Simulation summary

We ran HSE06 on r2SCAN geometries on an O atom (bonded to 2 In, 1 Ga and 1 Zn; 3.13 Å from the defect) at an O vacancy (charge +2; the missing O was bonded to 2 Ga and 2 Zn; nearest metals Ga at 2.1 Å, Zn at 2.2 Å, Zn at 2.3 Å, Ga at 2.3 Å and In at 3.4 Å) in InGaZnO₄ quenched into the amorphous state at 3 K ps⁻¹ (remark: such values missed their lab check; a learned potential made the glass) and found that its ¹⁷O quadrupolar coupling constant C_Q is -3.16 MHz.